- ordered In0.25Ga0.75P0.75Sb0.25 (R3m), ε_biax = +0.5% in the (0001) plane: SevenNet-0 (machine-learned potential) strain energy 0.374 meV/atom, ⟨σ∥⟩ (tension positive) 0.483 GPa